Computed values

Task: estimate the PBEsol result for a sheet of SnSe2 (under an in-plane biaxial strain of +3%).
Answer: average nearest-neighbor distance ⟨dNN⟩ 2.738 Å, geometric thickness (center to center of the outermost atoms) 3.096 Å, minimum distance from Sn to its nearest neighbors 2.738 Å and longest Sn–neighbour distance in the first coordination sphere 2.738 Å

Q: What does PBE give for CdTiNSb (P3m1, no. 156) (at the lattice parameters of HgTiNSb)?
A: The average nearest-neighbor distance ⟨dNN⟩ is 2.187 Å and the ⟨dNN⟩ (Cd site, 8-fold coordination) is 2.894 Å.

Task: estimate the r2SCAN result for Ag3In3Bi2 (Pm, no. 6) (biaxially strained by +2% in the (001) plane, cell otherwise fixed).
Answer: average nearest-neighbor distance ⟨dNN⟩ 2.933 Å, minimum distance from Ag to its nearest neighbors 2.882 Å and longest Ag–neighbour distance in the first coordination sphere 3.559 Å

Task: estimate the PBE result for NiCu4Al2 (R3m, no. 160) (biaxially strained by +2.25% in the (0001) plane, cell otherwise fixed).
Answer: average nearest-neighbor distance ⟨dNN⟩ 2.562 Å, minimum distance from Ni to its nearest neighbors 2.472 Å and longest Ni–neighbour distance in the first coordination sphere 2.743 Å

Task: estimate the r2SCAN result for ordered Hf0.25Ti0.25Zr0.5O2 (I-42m, no. 121) (biaxially strained by +2.25% in the (001) plane, cell otherwise fixed).
Answer: average nearest-neighbor distance ⟨dNN⟩ 2.003 Å, minimum distance from Zr to its nearest neighbors 2.081 Å and longest Zr–neighbour distance in the first coordination sphere 2.081 Å

Task: estimate the PBEsol result for a sheet of AgC12.
Answer: average nearest-neighbor distance ⟨dNN⟩ 1.561 Å, geometric thickness (center to center of the outermost atoms) 5.908 Å, unit-cell parameter a 4.255 Å and ⟨dNN⟩ (Ag site, 12-fold coordination) 3.277 Å

Task: estimate the PBE+D3(BJ) result for ordered TiSnS2.5Te1.5 (Pm, no. 6) (biaxially strained by +2.4% in the (001) plane, cell otherwise fixed).
Answer: average nearest-neighbor distance ⟨dNN⟩ 2.576 Å, minimum distance from Ti to its nearest neighbors 2.375 Å and longest Ti–neighbour distance in the first coordination sphere 2.508 Å

Q: What does PBEsol give for a sheet of HfMoN2Cl2?
A: The average nearest-neighbor distance ⟨dNN⟩ is 2.258 Å, the geometric thickness (center to center of the outermost atoms) is 6.043 Å, the unit-cell parameter a is 3.487 Å and the ⟨dNN⟩ (Mo site, 4-fold coordination) is 2.050 Å.

Task: estimate the PBE result for ordered Ta0.2Nb0.8C (R-3m, no. 166) (biaxially strained by +4.5% in the (0001) plane, cell otherwise fixed).
Answer: average nearest-neighbor distance ⟨dNN⟩ 2.302 Å, minimum distance from C to its nearest neighbors 2.296 Å and longest C–neighbour distance in the first coordination sphere 2.327 Å

Q: What does r2SCAN give for Ca3SiSe (Imma) (-3% biaxial strain in the (001) plane, other dimensions held)?
A: The average nearest-neighbor distance ⟨dNN⟩ is 2.802 Å, the minimum distance from Si to its nearest neighbors is 2.881 Å and the longest Si–neighbour distance in the first coordination sphere is 2.992 Å.

Task: estimate the PBE result for TiTaO4 (Cmmm, no. 65) (under uniaxial strain of -3% in the [010] direction, other dimensions fixed).
Answer: average nearest-neighbor distance ⟨dNN⟩ 1.990 Å, minimum distance from Ti to its nearest neighbors 1.976 Å and longest Ti–neighbour distance in the first coordination sphere 2.017 Å

Q: What does PBEsol give for ordered Sn0.5Ge0.25Si0.25O2 (C2, no. 5) (under uniaxial strain of +3% in the [100] direction, other dimensions fixed)?
A: The average nearest-neighbor distance ⟨dNN⟩ is 1.740 Å, the minimum distance from O to its nearest neighbors is 1.638 Å and the longest O–neighbour distance in the first coordination sphere is 1.964 Å.

Q: What does PBE give for CdAu3 (Pm-3m, no. 221)?
A: The average nearest-neighbor distance ⟨dNN⟩ is 2.977 Å, the unit-cell parameter a is 4.210 Å and the ⟨dNN⟩ (Cd site, 12-fold coordination) is 2.977 Å.

Task: estimate the r2SCAN result for ordered W0.875Mo0.125 (P-4m2, no. 115) (under uniaxial strain of +3% in the [110] direction, other dimensions fixed).
Answer: average nearest-neighbor distance ⟨dNN⟩ 2.622 Å, minimum distance from W to its nearest neighbors 2.522 Å and longest W–neighbour distance in the first coordination sphere 3.167 Å

Task: estimate the PBE result for MgMnSSe (Pmm2, no. 25) (at the lattice parameters of MgZnSSe).
Answer: average nearest-neighbor distance ⟨dNN⟩ 2.440 Å and ⟨dNN⟩ (Mn site, 4-fold coordination) 2.457 Å

Task: estimate the PBE result for KCu4As2 (R-3m, no. 166) (biaxially strained by +3% in the (0001) plane, cell otherwise fixed).
Answer: average nearest-neighbor distance ⟨dNN⟩ 2.632 Å, minimum distance from Cu to its nearest neighbors 2.474 Å and longest Cu–neighbour distance in the first coordination sphere 3.126 Å

Task: estimate the r2SCAN result for PbAl2ZrO6 (P4/mmm, no. 123) (at the lattice parameters of BaAl2ZrO6).
Answer: average nearest-neighbor distance ⟨dNN⟩ 2.002 Å and ⟨dNN⟩ (Pb site, 12-fold coordination) 2.776 Å

Task: estimate the PBE+D3(BJ) result for ordered InOCl0.5Br0.5 (Pmm2, no. 25) (+1.5% [100]/[001] shear strain).
Answer: average nearest-neighbor distance ⟨dNN⟩ 2.307 Å, minimum distance from In to its nearest neighbors 2.155 Å and longest In–neighbour distance in the first coordination sphere 2.270 Å

Task: estimate the PBE+D3(BJ) result for TaZrTe4 (P2/m, no. 10) (at the lattice parameters of TaPtTe4).
Answer: average nearest-neighbor distance ⟨dNN⟩ 2.801 Å and ⟨dNN⟩ (Zr site, 6-fold coordination) 2.868 Å

Task: estimate the PBEsol result for VCoSi (P-62m, no. 189) (at the lattice parameters of TiCoSi).
Answer: average nearest-neighbor distance ⟨dNN⟩ 2.376 Å and ⟨dNN⟩ (V site, 15-fold coordination) 2.796 Å

Q: What does PBE give for TaRu (Pm-3m, no. 221) (at the lattice parameters of ZrRu)?
A: The average nearest-neighbor distance ⟨dNN⟩ is 2.831 Å and the ⟨dNN⟩ (Ta site, 8-fold coordination) is 2.831 Å.

Q: What does PBEsol give for ordered GeHf0.5Ti0.5O3 (Amm2, no. 38) (at the lattice parameters of Sn2HfTiO6)?
A: The average nearest-neighbor distance ⟨dNN⟩ is 1.905 Å and the ⟨dNN⟩ (Ge site, 5-fold coordination) is 2.330 Å.

Task: estimate the PBE result for ordered Ga0.5Al0.5Sb (R3m, no. 160) (biaxially strained by +1.5% in the (0001) plane, cell otherwise fixed).
Answer: average nearest-neighbor distance ⟨dNN⟩ 2.712 Å, minimum distance from Ga to its nearest neighbors 2.710 Å and longest Ga–neighbour distance in the first coordination sphere 2.726 Å

Q: What does PBEsol give for CaPbTi2S6 (P4/mmm) (on the lattice of SrPbTi2S6)?
A: The average nearest-neighbor distance ⟨dNN⟩ is 2.544 Å and the ⟨dNN⟩ (Ca site, 12-fold coordination) is 3.317 Å.

Task: estimate the PBEsol result for MnFePd3Ni3 (Amm2, no. 38) (biaxially strained by +3% in the (001) plane, cell otherwise fixed).
Answer: average nearest-neighbor distance ⟨dNN⟩ 2.582 Å, minimum distance from Ni to its nearest neighbors 2.569 Å and longest Ni–neighbour distance in the first coordination sphere 2.724 Å

Task: estimate the PBE result for HfSiC2 (R3m, no. 160) (under uniaxial strain of +1.5% in the [1-100] direction, other dimensions fixed).
Answer: average nearest-neighbor distance ⟨dNN⟩ 1.981 Å, minimum distance from Hf to its nearest neighbors 2.114 Å and longest Hf–neighbour distance in the first coordination sphere 2.228 Å

Q: What does PBEsol give for a sheet of C (under an in-plane biaxial strain of +2.4%)?
A: The average nearest-neighbor distance ⟨dNN⟩ is 1.455 Å, the geometric thickness (center to center of the outermost atoms) is 0.000 Å, the minimum distance from C to its nearest neighbors is 1.455 Å and the longest C–neighbour distance in the first coordination sphere is 1.455 Å.

Q: What does PBE give for Pd3Fe (C2/m, no. 12) (at the lattice parameters of Ni3Fe)?
A: The average nearest-neighbor distance ⟨dNN⟩ is 2.471 Å and the ⟨dNN⟩ (Pd site, 12-fold coordination) is 2.508 Å.

Task: estimate the PBE result for YReFe2Si2 (Cmmm, no. 65) (at the lattice parameters of YReRu2Si2).
Answer: average nearest-neighbor distance ⟨dNN⟩ 2.553 Å and ⟨dNN⟩ (Fe site, 8-fold coordination) 2.601 Å

Task: estimate the PBEsol result for a sheet of InTe.
Answer: average nearest-neighbor distance ⟨dNN⟩ 2.803 Å, geometric thickness (center to center of the outermost atoms) 5.543 Å, unit-cell parameter a 4.286 Å and ⟨dNN⟩ (Te site, 3-fold coordination) 2.837 Å

Task: estimate the PBE result for ReNi2Zn (Pmmm, no. 47) (at the lattice parameters of MnNi2Zn).
Answer: average nearest-neighbor distance ⟨dNN⟩ 2.520 Å and ⟨dNN⟩ (Re site, 12-fold coordination) 2.608 Å

Q: What does PBE give for Ta2O5 (Pmmn, no. 59) (under uniaxial strain of -1.5% in the [001] direction, other dimensions fixed)?
A: The average nearest-neighbor distance ⟨dNN⟩ is 1.941 Å, the minimum distance from Ta to its nearest neighbors is 1.913 Å and the longest Ta–neighbour distance in the first coordination sphere is 2.226 Å.